| Formula | Space group | Functional | Real part ε1 of the complex permittivity for 633 nm light | Imaginary part of the relative permittivity at 633 nm |
|---|---|---|---|---|
| KCuScSe₃ | No. 11 | r2SCAN+rVV10 | 4.6 | 2.0 |
| Y₅Sb₄Se | No. 139 | r2SCAN+rVV10 | 9.2 | 11 |